Computed values

the gas-phase ligand exchange ReF6 + Al(C2H5)3 → Re(C2H5)F5 + Al(C2H5)2F was studied in PW6B95-D3(BJ)//ωB97X-D3(BJ) (remark: not checked against measurements; strong spin-orbit coupling is left out), where its ΔH‡ (298 K, doublet path, vs. separated reactants) equals -5.0 kJ/mol.
Within r2SCAN-D4//ωB97X-D3(BJ), the protonolysis reaction SiH(CH3)(OH)2(g) + H2O(g) → SiH(OH)3(g) + CH4(g) (remark: the same calculation in ωB97M-V missed its lab check on activation energies) is found to have an enthalpic barrier at 298 K from infinitely separated reactants along the singlet reaction path of 132.8 kJ/mol.
Within PBE0-D3(BJ)//ωB97X-D3(BJ), gas-phase ligand exchange between SiH(CH3)3 and GeH4 to form SiH2(CH3)2 and GeH3CH3 (remark: not checked against measurements) is found to have an enthalpic barrier at 298 K from infinitely separated reactants along the singlet reaction path of 308.1 kJ/mol.
the gas-phase ligand exchange Ga(C2H5)3 + GeH4 → GaH(C2H5)2 + GeH3CH2CH3 was studied in PBE0-D3(BJ)//ωB97X-D3(BJ) (remark: not checked against measurements), where its enthalpic barrier at 298 K from infinitely separated reactants along the singlet reaction path equals 111.8 kJ/mol.
the gas-phase protolysis SiH(N(CH3)2)3 + CH3OH → Si(N(CH3)2)3(OCH3) + H2 was studied in PW6B95-D3(BJ)//ωB97X-D3(BJ) (remark: the same calculation in ωB97M-V missed its lab check on activation energies), where its enthalpic barrier at 298 K from infinitely separated reactants along the singlet reaction path equals 119.9 kJ/mol.
the gas-phase protolysis InCp + HBr → InBr + CpH was studied in ωB97M-V//ωB97X-D3(BJ) (remark: this method missed its lab check on activation energies), where its enthalpic barrier at 298 K from infinitely separated reactants along the singlet reaction path equals 39.1 kJ/mol.
the gas-phase ligand exchange Sn(C2H5)(CH3)3 + Zn(C2H5)2 → Sn(C2H5)2(CH3)2 + Zn(C2H5)(CH3) was studied in ωB97M-V//ωB97X-D3(BJ) (remark: not checked against measurements), where its enthalpic barrier at 298 K from infinitely separated reactants along the singlet reaction path equals 126.7 kJ/mol.
the gas-phase ligand exchange Sb(N(CH3)2)3 + BH3 → SbH(N(CH3)2)2 + BH2N(CH3)2 was studied in PBE0-D3(BJ)//ωB97X-D3(BJ) (remark: not checked against measurements), where its enthalpic barrier at 298 K from infinitely separated reactants along the singlet reaction path equals -119.9 kJ/mol.
Within ωB97M-V//ωB97X-D3(BJ), the gas-phase protolysis WF5I + HI → WF4I2 + HF (remark: this method missed its lab check on activation energies; part of the path wasn't followed, so the barrier may be higher) is found to have an enthalpic barrier at 298 K from infinitely separated reactants along the singlet reaction path of 106.2 kJ/mol.
RuCl2(CO)2 + CH3OH → RuH(CH3O)Cl2(CO)2 (gas phase, oxidative addition) was studied in PW6B95-D3(BJ)//ωB97X-D3(BJ) (remark: the same calculation in ωB97M-V missed its lab check on activation energies), where its enthalpic barrier at 298 K from infinitely separated reactants along the singlet reaction path equals 129.5 kJ/mol.
the gas-phase abstraction Rh(EtCp)(chd) + OH → Rh(cyclo[CH2CHCHCHCHCH])(EtCp) + H2O (chd: 1,3-cyclohexadiene) was studied in r2SCAN-D4//ωB97X-D3(BJ) (remark: the same calculation in ωB97M-V missed its lab check on activation energies; part of the path wasn't followed, so the barrier may be higher), where its ΔH‡ (298 K, doublet path, vs. separated reactants) equals -97.7 kJ/mol.
Within PBE0-D3(BJ)//ωB97X-D3(BJ), the gas-phase protolysis Ti(N(CH3)2)3Cp + CH3OH → Ti(N(CH3)2)3(CH3O) + CpH (remark: the same calculation in ωB97M-V missed its lab check on activation energies; part of the path wasn't followed, so the barrier may be higher) is found to have an enthalpic barrier at 298 K from infinitely separated reactants along the singlet reaction path of 52.6 kJ/mol.
the protonolysis reaction B(CH3)3(g) + HBr(g) → BBr(CH3)2(g) + CH4(g) was studied in PBE0-D3(BJ)//ωB97X-D3(BJ) (remark: the same calculation in ωB97M-V missed its lab check on activation energies), where its enthalpic barrier at 298 K from infinitely separated reactants along the singlet reaction path equals 48.8 kJ/mol.
the gas-phase reaction CoCp2 + SiF(OSiH3)3 → CoCpF + Si(OSiH3)3(cyclo[CHCHCHCHCH]) (second reactant: a molecular model of a fluoride; surface modeled: silica) was studied in PW6B95-D3(BJ)//ωB97X-D3(BJ) (remark: not checked against measurements; the saddle lies below the separated products; spin-contaminated), where its ΔH‡ (298 K, doublet path, vs. separated reactants) equals 157.4 kJ/mol.
the protonolysis reaction RuOF4(g) + HBr(g) → RuOBrF3(g) + HF(g) was studied in PW6B95-D3(BJ)//ωB97X-D3(BJ) (remark: the same calculation in ωB97M-V missed its lab check on activation energies; part of the path wasn't followed, so the barrier may be higher), where its enthalpic barrier at 298 K from infinitely separated reactants along the singlet reaction path equals 36.4 kJ/mol.
the gas-phase protolysis Ru(C2H5)Cp(CO)2 + CH3SH → Ru(C2H5)(CH3S)(CO)2 + CpH was studied in r2SCAN-D4//ωB97X-D3(BJ) (remark: the same calculation in ωB97M-V missed its lab check on activation energies; the saddle lies below the separated products; part of the path wasn't followed, so the barrier may be higher), where its enthalpic barrier at 298 K from infinitely separated reactants along the singlet reaction path equals 80.9 kJ/mol.
Within r2SCAN-D4//ωB97X-D3(BJ), the gas-phase reaction CoCp(CO)2 + Si(OH)(OSiH3)3 → Co(OH)(CO)2 + Si(OSiH3)3(cyclo[CHCHCHCHCH]) (second reactant: a molecular model of a lone silanol; surface modeled: silica) (remark: not checked against measurements; another of the model's groups binds in the highest saddle, which may lie too low) is found to have an enthalpic barrier at 298 K from infinitely separated reactants along the singlet reaction path of 265.0 kJ/mol.
Within ωB97M-V//ωB97X-D3(BJ), the protonolysis reaction Ta(CH3O)2I3(g) + CH3OH(g) → Ta(CH3O)3I2(g) + HI(g) (remark: this method missed its lab check on activation energies) is found to have an enthalpic barrier at 298 K from infinitely separated reactants along the singlet reaction path of -7.1 kJ/mol.
Within CCSD(T)//ωB97X-D3(BJ), the protonolysis reaction ZrF4(g) + HBr(g) → ZrBrF3(g) + HF(g) (remark: the same calculation in ωB97M-V missed its lab check on activation energies; the saddle lies below the separated products; its basis overbinds saddles with such heavy atoms, so the barrier is probably too low) is found to have an enthalpic barrier at 298 K from infinitely separated reactants along the singlet reaction path of 14.0 kJ/mol.
Within PBE0-D3(BJ)//ωB97X-D3(BJ), the gas-phase protolysis Al(CH3CH(CH3)O)(CH3)F + HF → Al(CH3CH(CH3)O)F2 + CH4 (remark: the same calculation in ωB97M-V missed its lab check on activation energies) is found to have an enthalpic barrier at 298 K from infinitely separated reactants along the singlet reaction path of -23.6 kJ/mol.
Within PBE0-D3(BJ)//ωB97X-D3(BJ), the gas-phase reaction of ZrCl4 with CH3CH(CH3)OH to form Zr(CH3CH(CH3)O)Cl3 by proton transfer and HCl elimination (remark: the same calculation in ωB97M-V missed its lab check on activation energies; the saddle lies below the separated products) is found to have an enthalpic barrier at 298 K from infinitely separated reactants along the singlet reaction path of -9.8 kJ/mol.
gas-phase ligand exchange between HfH3(CH3O) and AlH3 to form HfH4 and AlH2(CH3O) was studied in PBE0-D3(BJ)//ωB97X-D3(BJ) (remark: not checked against measurements; the saddle lies below the separated products), where its enthalpic barrier at 298 K from infinitely separated reactants along the singlet reaction path equals -59.4 kJ/mol.
gas-phase ligand exchange between IrCl(CO)3 and SiH2I2 to form IrI(CO)3 and SiH2ClI was studied in PBE0-D3(BJ)//ωB97X-D3(BJ) (remark: not checked against measurements), where its enthalpic barrier at 298 K from infinitely separated reactants along the singlet reaction path equals 38.4 kJ/mol.
Within PBE0-D3(BJ)//ωB97X-D3(BJ), the gas-phase protolysis NbCl3I2 + HI → NbCl2I3 + HCl (remark: the same calculation in ωB97M-V missed its lab check on activation energies) is found to have an enthalpic barrier at 298 K from infinitely separated reactants along the singlet reaction path of 12.7 kJ/mol.